{"compound": "α-cristobalite SiO2(101) at a hydroxyl coverage of 4.9 nm⁻² (one OH per silanol Si)", "system": "reaction O-H* + SnMe(NMe2)3 → O-Sn(NMe2)3* + CH4 (first ligand exchange), 1.63 nm² cell", "method": "r2SCAN+rVV10", "highest occupied level of the slab (after the step, with any gaseous product gone, relative to vacuum) [eV]": -5.05, "lowest unoccupied level of the slab (after the step, with any gaseous product gone, relative to vacuum) [eV]": -1.56, "change in the cell's outward dipole (after the step, with any gaseous product gone, from the surface before the step) [e Å]": 0.99}